{"compound": "Hg2MgTe4Zn", "space_group": "P-4m2", "system": "uniaxial strain ε = -0.5% along [001]", "method": "GGA-PBEsol", "electron effective mass [m0]": 0.04}
{"compound": "Cd2Pb2S3Se", "space_group": "R3m", "method": "r²SCAN", "electron effective mass [m0]": 0.23}
{"compound": "Br6LaNaPb", "space_group": "P3", "method": "GGA-PBEsol", "electron effective mass [m0]": 1.57}
{"compound": "β-quartz germanium dioxide", "method": "HSE", "electron effective mass [m0]": 0.39}
{"compound": "BaSr3O3", "space_group": "Imm2", "system": "+1% biaxial strain in the (001) plane, other dimensions held", "method": "PBEsol+D3(BJ)", "remark": "doubtful: the gap is so narrow that the bands may be inverted", "electron effective mass [m0]": 0.24}
{"compound": "Cs2FH5Sn", "space_group": "I4mm", "method": "DFT-LDA", "electron effective mass [m0]": 0.52}
{"compound": "LaO6Sn2Ta", "space_group": "R-3", "method": "TASK", "electron effective mass [m0]": 1.00}
{"compound": "C8H7BrSe2", "space_group": "P-1", "method": "HSE06+D3", "electron effective mass [m0]": 2.32}
{"compound": "GeN8Si2Zr3", "space_group": "Cm", "system": "at 10 GPa", "method": "SCAN+rVV10", "electron effective mass [m0]": 0.29}
{"compound": "Bi2ClLaO4", "space_group": "P4/mmm", "system": "+1% biaxial strain in (001), no Poisson relaxation", "method": "GGA-PBEsol", "electron effective mass [m0]": 0.27}
{"compound": "C10H11NTe", "space_group": "P-1", "system": "at 4 GPa", "method": "DFT-LDA", "remark": "doubtful", "electron effective mass [m0]": 2.53}
{"compound": "Hf3SSe9Zr2", "space_group": "P3m1", "method": "r2SCAN+D3(BJ)", "electron effective mass [m0]": 0.53}